Within HSE06 + transition-state theory with r²SCAN prefactors, V_O in a-In-Ga-Zn-O (In:Ga:Zn = 2:1:1) (structure 2, 171 atoms per cell) (remark: a learned potential made the glass; not checked against measurements; corrected for the glass's own relaxation) is found to have an Arrhenius activation energy of the defect diffusivity (q = +2, 100–400 °C) of 1.21 eV and a log10 of the pre-exponential factor of the diffusion coefficient in cm²/s, q = +2, from 100 to 400 °C of -0.9. Within DD-PBE0 + transition-state theory with r²SCAN prefactors, interstitial H in amorphous In-Sn oxide (In:Sn = 5:1) (mean over samples) (remark: a learned potential made the glass; the activation energy is too high, to judge by measurements on In-Ga-Zn oxides) is found to have an Arrhenius activation energy of the defect diffusivity (q = +1, 100–400 °C) of 1.31 eV.